Simulation summary

At the HSE06 + a hydrogenic model with r2SCAN's band mass level, sodium replacing lead in rock-salt lead monoselenide (remark: spin-orbit coupling matters here, and is left out; this method missed its lab check) shows a transition level ε(0/−1) measured from the VBM of 0.00 eV and a transition level ε(0/−1) measured down from the CBM of 0.72 eV. According to HSE06 on r2SCAN geometries, an extra Ni atom in amorphous In2O3 (mean over cells' lowest sites) (remark: not checked against measurements; a learned potential made the glass; charge or spin leaves the guest in some cells; an electronic state is unsure; this method may prefer other sites; a charge between them is left out, as it didn't stay on the guest; inside a band) has a transition level ε(+2/−1) measured from the VBM of 2.32 eV. At the DD-r2SCAN level, phosphorus replacing oxygen in β-gallium sesquioxide (O site with 4 Ga ligands, mean bond length 2.01 Å, net spin moment 0 μB when the charge is +5 and 1 μB when it is +4) (remark: it has rearranged away from the named sites; the same atoms are lower as another defect; one charge is never the lowest (negative U); an unsure charge correction) shows a transition level ε(+5/+4) measured from the VBM of 3.50 eV and a transition level ε(+5/+4) measured down from the CBM of 2.04 eV. At the DFT-r2SCAN level, a defect pair of a vacancy on the silicon sublattice and antisite carbon on the silicon sublattice in 4H-carborundum [P63mc] (hk configuration on the Si sublattice, M = 2 μB (q = 0) and 3 μB (q = -1), metastable geometry in the 0 charge state) (remark: may be a broken-symmetry spin state; the spin is unsure; this method missed its lab check) shows a transition level ε(0/−1) measured from the VBM of 0.91 eV and a transition level ε(0/−1) measured down from the CBM of 1.70 eV.